Calculated properties

- Rb2Sr4Bi2O9F (Cm, #8), dopants on mutually distant sites: TPSSh (remark: doubtful) theoretical max. energy gap near EF 1.284 eV
- GaAl5As5Sb (Pm, #6): r²SCAN lattice parameter a 7.051 Å, unit-cell parameter b 4.071 Å, unit-cell parameter c 9.970 Å